compound  symmetry  theory  HSE06 rms displacement of Cu along one axis at 298 K [angstrom]  centroid of the Cu partial vibrational density of states (VDOS) in HSE06 [cm^-1]
SrCuBS<sub>4</sub>  P4<sub>2</sub>/mnm  harmonic phonons in HSE06 (as a correction to r²SCAN's)  0.116  211